[HSE06] YPd4Au3 (space group Pmma), Fe substituting for Pd (site 1 of 2), 1 in 16: DOS within ~0.4 eV of EF = 0.258 states/eV per atom, degree of spin polarisation around EF = -5.99 %, total magnetization of the cell = 3.744 μ_B, max. atomic spin moment ms = 3.596 μ_B
[HISS+SOC] In5PAs2Sb2(100) slab (space group Imm2), 4.4 Å thick film: computed minimum direct energy gap = 2.185 eV